DFT results

Crystal	Space group	Method	Remark	E_form [eV per atom]
In2AlP2Bi	#164	hybrid DFT (HSE06)	doubtful: it includes the strain energy of another functional's geometry	-0.10
RbNaOsO4	#82	hybrid DFT (HSE06)	-	-1.30
CdHgZn5S7	#160	DFT-PBEsol	-	-0.69
Au2TeS	#36	DFT-PBEsol	-	0.07